Computed values

AlMe2Cl adsorbed on α-cristobalite SiO2(101) with 4.9 F per nm², coverage 0.61 per nm², intact; r2SCAN+rVV10 (remark: not checked against measurements; counts from the monomer, though the vapour can be largely dimers); adsorption energy (negative if bound) -0.64 eV
amorphous In-Ga-Zn oxide (In:Ga:Zn = 2:3:1), O atom (neighbours Ga at 1.84 Å (which has 3 O), In at 2.09 Å (5 O), In at 2.15 Å (6 O); 3.53 Å from the defect) at an O vacancy holding one H (charge 0; as H on metal; the missing O was bonded to 1 In and 2 Ga; nearest metals Ga at 1.9 Å, In at 1.9 Å, Ga at 2.1 Å, Ga at 3.1 Å and Ga at 3.6 Å); HSE06 on r2SCAN geometries (remark: a learned potential made the glass; this form is never the stable one in HSE06); net s spin on the atom (in its PAW sphere) 0.005 electrons; net p spin on the atom (in its PAW sphere) 0.056 electrons
monoclinic HfZrO4 [Pc, No. 7], C_O–F_O, atomically ordered alloy, global-minimum geometry for each charge state q; HSE06 (remark: the supercell may bias an open shell's anisotropy; not checked against measurements); transition level above the valence band top at a hydrostatic volume change of -1.5% (-1/-2) 5.600 eV; transition level above the valence band top at a hydrostatic volume change of +1.5% (-1/-2) 5.476 eV; transition level above the valence band top at -2% biaxial strain in the (001) plane (-1/-2) 5.570 eV; transition level above the valence band top at +2% biaxial strain in the (001) plane (-1/-2) 5.494 eV; transition level above the valence band top at -1% strain under uniaxial stress along [100] (-1/-2) 5.513 eV; transition level above the valence band top at +1% strain under uniaxial stress along [100] (-1/-2) 5.556 eV
initially bare β-Si3N4(10-10), after replacing 1.5 N per nm² by 3 Cl each, removal of one surface atom as SiCl4(g), 1.32 nm² cell; RPBE//r2SCAN+rVV10 (remark: not checked against measurements; a rebuilt layer, which a real surface needn't reach; an upper bound); removal energy (at the easiest site found, with any ligands taken from the surface) 6.56 eV
InGaZnO4 with an amorphous structure, Ga atom (bonded to 6 O; 3.98 Å from the defect) at an O vacancy (charge +2; the missing O was bonded to 3 In and 1 Ga; nearest metals In at 2.1 Å, Ga at 2.3 Å, In at 2.5 Å, In at 3.0 Å and Ga at 3.3 Å); LAK on r2SCAN geometries (remark: such values missed their lab check; a learned potential made the glass; includes a lasting rearrangement of the glass); quadrupole coupling C_Q of ⁷¹Ga 15.0 MHz
ZrO2 in the tetragonal P42/nmc phase with 3.12% gadolinium and 3.12% niobium substitution on the cation sublattice, zero stress, one Zr30GdNbO64 special quasirandom structure (SQS); r2SCAN (remark: the same calculation in r2SCAN+rVV10 missed its lab check); energy relative to the polar Pca21 phase 22.7 meV per formula unit
rutile TiO2 [P42/mnm, No. 136], Sb_Ti, chemical potentials referenced to the elemental phases; r2SCAN with HSE06 band edges (remark: not checked against measurements); formation energy with Fermi level in mid gap 4.74 eV; most stable charge with Fermi level in mid gap 1 e
diamond cubic Si [Fd-3m], Bi on Si's site next to interstitial Si, charge -1; r2SCAN (remark: such values missed their lab check; one k-point can split like atoms by about 0.3 eV; the frozen core may make Si's shifts 10 to 20% too large); initial-state Si 2p binding-energy shift from the perfect crystal (one atom 1.8 Å from the defect's centre) -0.54 eV; initial-state Si 2p binding-energy shift from the perfect crystal (one atom 2.2 Å from the defect's centre, the lower in value of 2 sorts there) -0.55 eV; initial-state Si 2p binding-energy shift from the perfect crystal (one atom 2.2 Å from the defect's centre, the higher in value of 2 sorts there) -0.34 eV; initial-state Si 2p binding-energy shift from the perfect crystal (mean over 2 atoms 2.9 Å from the defect's centre) -0.01 eV; initial-state Si 2p binding-energy shift from the perfect crystal (mean over 2 atoms 3.3 Å from the defect's centre) -0.30 eV; initial-state Si 2p binding-energy shift from the perfect crystal (one atom 3.7 Å from the defect's centre) -0.39 eV
NH2-terminated AlN(0001) with NH3 replacing NH2 on one in four of the top Al atoms, Cl atom (in Cl5Si2; bonded to Si; one of 5 alike) of reacted Si2Cl6 (split into Cl5H2NSi2 (with NH2 from the slab, with no bond to the surface) and Cl (on Al)), coverage 1.00 × 10¹⁴ cm⁻²; HSE06 ΔSCF on r2SCAN+rVV10 geometries (remark: its lab check passed, but had no case like this; the slab has an unscreened polarization field; the slab's own field lowers the top's lines by roughly 0.55 eV against the substrate's; other products may be lower); core-level Cl 2p3/2 binding energy (from the vacuum level of the adsorbate-free surface, calibrated to one measured line) 204.62 eV
gaseous BMe2(NMe3), name: dimethyl(trimethylamine)boron; ωB97M-V without VV10//ωB97X-D3(BJ) (remark: not checked against measurements); mean static electronic polarizability 15.2 Å³
Si22C22O33H66 model of organosilicate glass (SiCOH) with a methyl-to-silicon ratio of 1, one CO2 molecule, at one supercell's bottleneck, with a closest O–H contact of 2.51 Å and its centre 0.97 Å from the nearest atom of the empty host; transition-state theory on r2SCAN+rVV10 (remark: not checked against measurements; the glass is a bond-switching model; a lower path may be missing; uncertain by an order of magnitude or more; a real film may be far more permeable); log10 of the permeability in mol/(m s Pa) (that cell's, dilute gas, 25 °C) -15.6; log10 of the permeability in mol/(m s Pa) (that cell's, dilute gas, 200 °C) -15.4; log10 of the permeability in mol/(m s Pa) (that cell's, dilute gas, 400 °C) -15.2
gas-phase reaction GeF2 → GeF + F; PBE0-D3(BJ); bond dissociation enthalpy at 298 K 536.4 kJ/mol; reaction entropy at 298 K and 1 bar 122 J/(mol K)
gas-phase silyl group transfer between ZnCl2 and SiH2Cl2 producing Zn(SiHCl2)Cl and HCl; transition-state theory with Eckart tunneling on ωB97M-V//ωB97X-D3(BJ) (remark: not checked against measurements); log10 of the reaction probability per collision (100 °C, high-pressure limit) -28.0; log10 of the reaction probability per collision (200 °C, high-pressure limit) -22.9; log10 of the reaction probability per collision (300 °C, high-pressure limit) -19.5; log10 of the reaction probability per collision (400 °C, high-pressure limit) -17.1
Ru(0001), with a full layer of H in fcc hollows, O atom (in C3H2CoNO4; bonded to C; one of 3 alike) of reacted Co(CO)3(NO) (turned into C3HCoNO4 (with H from the slab, on H and Ru)), coverage 0.99 per nm²; PBEsol ΔSCF on r2SCAN+rVV10 geometries (remark: its lab check passed, but had no case like this; other products may be lower; a charge-transfer final state, so the main line may lie higher); core-level O 1s binding energy (from the Fermi level, calibrated to one measured line) 533.12 eV
a shorted capacitor of tetragonal (P4mm) PbTiO3 (001) between Pt(001) electrodes, 17 cation planes thick, ending in TiO2, at -2% biaxial strain, fcc Pt strained to fit the film, abrupt single-domain model; RPBE on r2SCAN+rVV10 geometries (remark: the same calculation in r2SCAN+rVV10 missed its lab check; includes any change in the interface's bonding); change in the electron barrier on polarization switching (pointing away from the electrode minus toward it) -0.22 eV
octafluorocyclobutane adsorbed on Ir(111), with a quarter layer of O in fcc hollows (2×2), molecularly adsorbed at 0.98 per nm²; r2SCAN+rVV10 (remark: not checked against measurements); adsorption energy (negative if bound) -0.50 eV
orthorhombic Si2N2O [Cmc21, No. 36], F_O–O_N, charge 0, atom: Si with 1 F at 1.64 Å, 2 N at 1.77 Å and 1 Si at 2.46 Å, 1.1 Å from the defect; r2SCAN; Bader charge of Si (ground state) 2.21 e; change in the Bader charge of Si (from the perfect crystal) -0.92 e
gas-phase reaction SnH3(OMe) → SnH2 + MeOH; PBE0-D3(BJ); magnitude of the transition state's imaginary frequency 1358 cm-1; Sn-H distance in the transition state (breaking bond) 1.764 Å; Sn-O distance in the transition state (breaking bond) 2.156 Å; O-H distance in the transition state (forming bond) 1.487 Å
V_O in a-In-Ga-Zn-O (In:Ga:Zn = 4:1:1), S2 (174-atom structural model); r2SCAN (remark: a learned potential made the glass; not checked against measurements; the RPA puts such levels lower in energy; corrected for the glass's own relaxation); transition level below conduction band (+2/0, between each charge's most stable site) -0.54 eV
gaseous TaF5(C2H4), name: (ethylene)pentafluorotantalum; PBE0-D3(BJ)//ωB97X-D3(BJ) (remark: not checked against measurements); vertical ionization energy 11.79 eV; vertical electron affinity 0.64 eV; adiabatic electron affinity 1.78 eV; anion vertical detachment energy 3.02 eV
a-InGaZnO (In:Ga:Zn = 1:3:6), O atom (bonded to 2 In and 2 Zn; 3.76 Å from the defect) at an O vacancy holding two H (charge 0; as two H on metals; the missing O was bonded to 1 In, 1 Ga and 2 Zn; nearest metals Ga at 1.8 Å, Zn at 1.8 Å, Zn at 2.5 Å, In at 2.9 Å and Zn at 3.5 Å); r2SCAN (remark: such values missed their lab check; a learned potential made the glass; includes a lasting rearrangement of the glass); quadrupole coupling C_Q of ¹⁷O 2.28 MHz; field-gradient asymmetry η 0.85
Hf(NMe2)4 adsorbed on bare NiAl(110), molecularly adsorbed at 1.08 per nm²; rev-vdW-DF2 (remark: the same calculation in r2SCAN+rVV10 missed its lab check); adsorption energy (negative if bound) -2.16 eV
zinc-blende SiGe, Sb_Si–H_i, ordered alloy, total magnetic moment 0 μB for q = +2 and 1 μB for q = +1, metastable configuration for q = +1; r2SCAN (remark: one charge is never the lowest (negative U); the pair isn't bound at some charges; such values missed their lab check); emission width at 0 K (electron capture at charge +2) 0.08 eV; emission width at 0 K (hole capture at charge +1) 0.08 eV
Ti(C2H4)Br3* dissociation to TiBr3* + C2H4* on Al3Ti(110)-Al; RPBE//rev-vdW-DF2 (remark: this method puts whole depositions too far uphill; the program warned about an electronic state); reaction energy (each species adsorbed separately) 0.32 eV